{"compound": "W-Ag compound W6Ag", "space_group": "C2/m, #12", "system": "(100) surface plane, 9.4 Å thick", "method": "r2SCAN meta-GGA", "surface energy γ [J/m²]": 3.42}
{"compound": "Ca3Cu4Si2 (calcium copper silicide)", "space_group": "C2/m, #12", "system": "(010) surface plane, 4.0 Å thick", "method": "HSE06 hybrid DFT", "remark": "doubtful: it includes the strain energy of another functional's geometry", "surface energy γ [J/m²]": 0.96}
{"compound": "Ba-La-Au-Sn compound BaLaAu2Sn2", "space_group": "P-3m1, #164", "system": "(11-20) surface plane, 7.2 Å thick", "method": "vdW-DF-C09", "remark": "doubtful: it includes the strain energy of another functional's geometry", "surface energy γ [J/m²]": 1.13}
{"compound": "RuCaAsF", "space_group": "P4/nmm, #129", "system": "(100) surface plane, 8.1 Å thick", "method": "PET-MAD-S 1.6 (machine-learned potential)", "surface energy γ [J/m²]": 1.34}
{"compound": "Gd2B3C2", "space_group": "Cmmm, #65", "system": "(100) surface plane, 8.5 Å thick", "method": "r2SCAN meta-GGA", "surface energy γ [J/m²]": 1.66}
{"compound": "Y-Ag-Ga-Al compound YAg2GaAl", "space_group": "P4/nmm, #129", "system": "(100) surface plane, 4.1 Å thick", "method": "r2SCAN meta-GGA", "surface energy γ [J/m²]": 1.21}
{"compound": "NiCu3", "space_group": "Pmmn", "system": "(001) surface, 17.2 Å film", "method": "MACE-MPA-0 (machine-learned potential)", "surface energy γ [J/m²]": 1.41}
{"compound": "TiO2 (titanium oxide)", "space_group": "Pnma, #62", "system": "(001) surface plane, 18.1 Å thick", "method": "SCAN", "remark": "doubtful: it includes the strain energy of another functional's geometry", "surface energy γ [J/m²]": 0.88, "measured": "TiO2 (rutile, P42/mnm): mean surface energy 2.2 J/m² (calorimetry)"}
{"compound": "SnCd2SiP4", "space_group": "I-4, #82", "system": "(100) surface plane, 11.5 Å thick", "method": "r2SCAN+SOC", "remark": "doubtful: it includes the strain energy of another functional's geometry", "surface energy γ [J/m²]": 0.90}
{"compound": "B5P2AsSb2", "space_group": "C2, #5", "system": "(100) surface plane, 11.5 Å thick", "method": "SCAN", "remark": "doubtful: it includes the strain energy of another functional's geometry", "surface energy γ [J/m²]": 1.96}
{"compound": "La2Sc2Bi2P (lanthanum scandium bismuth phosphide)", "space_group": "I4/mmm, #139", "system": "(100) surface plane, 9.7 Å thick", "method": "DFT (PBEsol)", "surface energy γ [J/m²]": 0.85}
{"compound": "Cd6Se5Te", "space_group": "P31m, #157", "system": "(10-10) surface plane, 19.6 Å thick", "method": "bond-order (force field)", "surface energy γ [J/m²]": 0.72}
{"compound": "Mg-Ni-Sn compound MgNiSn2", "space_group": "Cmmm, #65", "system": "(100) surface plane, 11.5 Å thick", "method": "HSE06 hybrid DFT", "remark": "doubtful: it includes the strain energy of another functional's geometry", "surface energy γ [J/m²]": 0.82}
{"compound": "RbLiCdS2 (rubidium lithium cadmium sulfide)", "space_group": "C2/m, #12", "system": "(010) surface plane, 4.2 Å thick", "method": "HISS", "remark": "doubtful: it includes the strain energy of another functional's geometry", "surface energy γ [J/m²]": 0.38}
{"compound": "K2PtCl6-type TiK2Cl6", "system": "(111) surface plane, 22.5 Å thick", "method": "HISS", "remark": "doubtful: it includes the strain energy of another functional's geometry", "surface energy γ [J/m²]": 0.05}
{"compound": "Cu-Au-Sn compound CuAuSn", "space_group": "F-43m, #216", "system": "(110) surface plane, 6.4 Å thick", "method": "r2SCAN+SOC", "surface energy γ [J/m²]": 0.85}
{"compound": "Sr2GeO4", "space_group": "Fddd, #70", "system": "(010) surface plane, 10.4 Å thick", "method": "optB86b-vdW", "remark": "doubtful: it includes the strain energy of another functional's geometry", "surface energy γ [J/m²]": 1.14}
{"compound": "ZrTiO4 (zirconium titanium oxide)", "space_group": "P-421m, #113", "system": "(100) surface plane, 9.4 Å thick", "method": "DFT-LDA", "remark": "doubtful: it includes the strain energy of another functional's geometry", "surface energy γ [J/m²]": 1.18}
{"compound": "Ta-Mo compound Ta3Mo4", "space_group": "R-3m, #166", "system": "(0001) surface plane, 19.5 Å thick", "method": "PET-OMat-S (machine-learned potential)", "surface energy γ [J/m²]": 3.21}
{"compound": "CuLi4NCl2", "space_group": "Immm, #71", "system": "(010) surface plane, 14.7 Å thick", "method": "DFT (PBEsol)", "surface energy γ [J/m²]": 0.41}
{"compound": "Cu8As", "space_group": "I4/mmm", "system": "(100) surface, 7.7 Å film", "method": "DFT-LDA", "remark": "doubtful: it includes the strain energy of another functional's geometry", "surface energy γ [J/m²]": 2.08}
{"compound": "LaTa2Ru3", "space_group": "P4/mmm", "system": "(110) surface, 6.6 Å film", "method": "HSEsol+SOC", "remark": "doubtful: it includes the strain energy of another functional's geometry", "surface energy γ [J/m²]": 2.38}
{"compound": "AlIn3N3P", "space_group": "P3m1, #156", "system": "(11-20) surface plane, 3.5 Å thick", "method": "DFT (PBEsol)", "surface energy γ [J/m²]": 0.60}
{"compound": "Ca-Pd-Sn compound Ca3Pd4Sn2", "space_group": "C2/m, #12", "system": "(010) surface plane, 4.5 Å thick", "method": "HISS", "remark": "doubtful: it includes the strain energy of another functional's geometry", "surface energy γ [J/m²]": 0.93}
{"compound": "Ba-Sr-Zn compound Ba4SrZn5", "space_group": "P4/mmm, #123", "system": "(110) surface plane, 11.2 Å thick", "method": "DFT-LDA", "surface energy γ [J/m²]": 0.80}
{"compound": "NbMoGe4 (niobium molybdenum germanide)", "space_group": "C2/m, #12", "system": "(100) surface plane, 12.5 Å thick", "method": "SCAN+rVV10", "remark": "doubtful: it includes the strain energy of another functional's geometry", "surface energy γ [J/m²]": 1.67}
{"compound": "Ni6Zn2C (nickel zinc carbide)", "space_group": "Fm-3m, #225", "system": "(111) surface plane, 4.2 Å thick", "method": "PET-OMat-S (machine-learned potential)", "surface energy γ [J/m²]": 1.74}
{"compound": "HfCu2", "space_group": "P6/mmm", "system": "(11-20) surface, 6.3 Å film", "method": "r2SCAN meta-GGA", "surface energy γ [J/m²]": 2.16}
{"compound": "Mo-Co compound MoCo3", "space_group": "Pmmn, #59", "system": "(100) surface plane, 4.0 Å thick", "method": "optPBE-vdW", "remark": "doubtful: it includes the strain energy of another functional's geometry", "surface energy γ [J/m²]": 2.58}
{"compound": "Hf-V-Pt compound Hf2VPt", "space_group": "P4/mmm, #123", "system": "(110) surface plane, 4.6 Å thick", "method": "optB86b-vdW", "remark": "doubtful: it includes the strain energy of another functional's geometry", "surface energy γ [J/m²]": 2.02}
{"compound": "Mg2HfGa5", "space_group": "I4/mmm", "system": "(100) surface, 10.0 Å film", "method": "HISS", "remark": "doubtful: it includes the strain energy of another functional's geometry", "surface energy γ [J/m²]": 0.99}
{"compound": "Mg-Rh-Au compound Mg2RhAu", "space_group": "P4/mmm, #123", "system": "(110) surface plane, 11.4 Å thick", "method": "WC", "remark": "doubtful: it includes the strain energy of another functional's geometry", "surface energy γ [J/m²]": 1.49}